Simulation summary

1. hexagonal GaN, vacancy on the nitrogen sublattice, charge +2, spin 1/2, about C3v symmetry, nucleus: Ga with 3 N at 1.89 to 1.90 Å, with the most spin, mean of 3 alike: DD-PBE0 on HSE06 geometries (remark: this charge is never the stable one; the isotropic part lacks core polarization) isotropic hf interaction constant a of ⁶⁹Ga 70.7 MHz, ⁶⁹Ga anisotropic hyperfine parameter b (A∥ = a + 2b) 27.5 MHz
2. β-Ga2O3, carbon interstitial defect, charge +3, spin 1/2, about Cs symmetry, nucleus: Ga with 4 O at 1.79 to 1.96 Å, 2.68 Å from the atom with the most spin: HSE06 (remark: this charge is never the stable one; the isotropic part lacks core polarization) isotropic hf interaction constant a of ⁶⁹Ga 147 MHz, ⁶⁹Ga anisotropic hyperfine parameter b (A∥ = a + 2b) 7.11 MHz